{"compound": "Hf3TiPt6Ni6", "space_group": "#42", "method": "BEEF-vdW", "remark": "doubtful: it includes the strain energy of another functional's geometry", "formation energy per atom [eV per atom]": -0.77}